DFT results

r2SCAN+rVV10 gives SiH3 adsorbed on bare Rh(111) (coverage 1.01 per nm², reacted: split into SiH (on Rh) and 2 × H (on Rh), 2 Si-H bonds opened) a minimum Si-Rh distance between adsorbate Si and surface Rh of 2.28 Å and a minimum H-Rh distance between adsorbate H and surface Rh of 1.79 Å.